Simulation summary

- NSnTi2, (11-20)-oriented film, approximately 8 Å thick, indexed in the ordered unit cell, with Ge on the outermost Sn sites: r2SCAN (remark: doubtful) work function 3.6 eV
- ClSbTe (space group P3m1, trigonal), neutral vacancy on the Cl sublattice, 27 atoms per supercell: rVV10 (remark: doubtful) net spin magnetic moment per cell 0.248 μ_B, highest spin moment of any atom 0.029 μ_B
- Pt2Si2TiZr (space group Pmc2_1, orthorhombic): PBEsol near-Fermi-level density of states (DOS, window half-width ≈ 0.4 eV) 0.372 states/eV per atom, Hill-averaged shear modulus GH 106.5 GPa, VRH-averaged elastic modulus E 271.8 GPa, Poisson's ratio (Voigt–Reuss–Hill average) 0.276, polycrystalline P-wave velocity 5.709 km s⁻¹, polycrystalline shear wave velocity 3.174 km s⁻¹
- Sc2IrAl (space group P4/mmm), (110) surface, 7.0 Å film: HSE06 (remark: doubtful: the k-mesh, or the interpolation on it, may be too coarse) near-Fermi-level density of states (DOS, window half-width ≈ 0.2 eV) 0.468 states/eV per atom
- LaP2Rh2 (space group I4/mmm, tetragonal): r2SCAN lattice parameter along the a axis 4.196 angstrom, c-axis lattice parameter 19.30 angstrom
- Al2AsP (space group I-42d, tetragonal): HSE06 enthalpy of formation -0.7 eV per atom
- AlHg2Sr2Zn (space group P-6m2, hexagonal): PET-MAD-S 1.6 (machine-learned potential) (remark: doubtful: the cell and its end members may not have kept one structure) enthalpy of mixing ΔH_mix from the P-6m2 end members Sr2Zn3Al and Sr2Hg3Al -23.09 meV/atom
- MgCdS2 (space group Pmmn), (010) surface, 15.9 Å film: r2SCAN electron affinity χ 3.7 eV
- IrIn5 (space group Pmma), neutral In vacancy (site 3 of 4), 24-atom cell: MVS near-Fermi-level density of states (DOS, window half-width ≈ 0.4 eV) 0.374 states/eV per atom
- AgCl3Na2(110) surface (space group I4/mmm, tetragonal), 11.1-Å-thick slab: TASK electron affinity χ 1.4 eV
- Ga6Ti5V(001) surface (space group Immm, orthorhombic), 17.5-Å-thick slab: r2SCAN+D3(BJ)-ATM work function 4.1 eV
- rock-salt InTe, In-site Cu, substitution level 1/16: vdW-DF-C09 (remark: doubtful: it includes the strain energy of another functional's geometry) energy of substitution 1.0 eV
- Ge7Si2C3 (space group Cm): GAM near-Fermi-level density of states (DOS, window half-width ≈ 0.4 eV) 0.043 states/eV per atom
- C3SiV4 (space group P6_3/mmc, hexagonal): PBEsol stiffness matrix element C33 425.1 GPa, stiffness matrix element C44 192.8 GPa, Poisson's ratio (Voigt–Reuss–Hill average) 0.245
- AsCuSe (space group Pnma, orthorhombic): r2SCAN near-Fermi-level density of states (DOS, window half-width ≈ 0.4 eV) 0.128 states/eV per atom
- SSe4TeZr3 (space group P3m1, trigonal), neutral Te-on-Se antisite (site 3 of 4), 36 atoms per supercell: rev-vdW-DF2 near-Fermi-level density of states (DOS, window half-width ≈ 0.4 eV) 0.179 states/eV per atom
- Si2Sn3 (space group Imm2, orthorhombic): N12 near-Fermi-level density of states (DOS, window half-width ≈ 0.4 eV) 0.091 states/eV per atom
- GeInS3, S-site Te in a sheet, Te doping level: 4.17%: HSE06 calculated largest spacing between adjacent energy levels near the Fermi level 2.526 eV, calculated energy separation between the highest filled and lowest empty states 2.526 eV
- Ge4HfNi2Ti (space group P4mm, tetragonal), neutral native Ti interstitial, 32 atoms per supercell: r2SCAN near-Fermi-level density of states (DOS, window half-width ≈ 0.4 eV) 0.618 states/eV per atom
- Sc2SbTe (space group R-3m), (11-20) surface, 6.2 Å film: r2SCAN work function 3.7 eV
- CaLaSe2 (space group P4/mmm, tetragonal): r2SCAN near-Fermi-level density of states (DOS, window half-width ≈ 0.4 eV) 0.359 states/eV per atom
- AuSbSn2(11-20) surface (space group R-3m, rhombohedral), 4.2-Å-thick slab: PBEsol near-Fermi-level density of states (DOS, window half-width ≈ 0.2 eV) 0.466 states/eV per atom
- PoSc(11-20) surface (space group P6_3/mmc, hexagonal), 8.0-Å-thick slab: PBEsol near-Fermi-level density of states (DOS, window half-width ≈ 0.2 eV) 0.928 states/eV per atom
- Ti2PtAl3 (space group P63/mmc): r2SCAN atomic volume 16 Å³/atom
- Au2CNV4 (space group P-3m1, trigonal), C-site O, substitution level 1/4: HSE03 near-Fermi-level density of states (DOS, window half-width ≈ 0.4 eV) 0.513 states/eV per atom
- Ni7Pd (space group P4/mmm, tetragonal): WC near-Fermi-level density of states (DOS, window half-width ≈ 0.4 eV) 1.508 states/eV per atom, spin polarisation near the Fermi level -62.36 %, highest spin moment of any atom 0.692 μ_B
- Hg2STe(110) surface (space group I-42d, tetragonal), 8.8-Å-thick slab: PBEsol specific surface energy 0.2 J/m^2
- As3Ga4InP2(100) surface (space group I-4m2, tetragonal), 6.0-Å-thick slab: HISS calculated minimum vertical band gap 1.576 eV
- Co4CuZr (space group F-43m, cubic): optB86b-vdW near-Fermi-level density of states (DOS, window half-width ≈ 0.4 eV) 1.242 states/eV per atom, spin polarisation near the Fermi level -57.93 %, highest spin moment of any atom 1.189 μ_B
- Al3Pt2Y (space group P-3m1, trigonal), neutral N at an interstitial site, 54 atoms per supercell: HSE12s near-Fermi-level density of states (DOS, window half-width ≈ 0.4 eV) 0.288 states/eV per atom
- Ge3Hf4Ni4Si5 (space group Cm, monoclinic): PBEsol density 9.267 g/cm3, average nearest-neighbor distance 2.358 angstrom, lattice parameter along the a axis 7.225 angstrom, length of lattice vector b 7.761 angstrom, c-axis lattice parameter 8.547 angstrom, lattice angle β of the conventional cell 102.2 °
- PtNi3Al4 (space group I4/mmm), Cd substituting for Al, 1 in 16: r2SCAN energy of substitution 1.7 eV